First-principles data

Task: estimate the HISS result for Mg2Sc3Hf (P4/mmm).
Answer: mean density of states in a window of roughly ±0.4 eV centred on EF 0.636 states/eV per atom

Task: estimate the MS0 result for Ga₂RuSc₄Mg (R3̄m).
Answer: mean density of states in a window of roughly ±0.4 eV centred on EF 0.427 states/eV per atom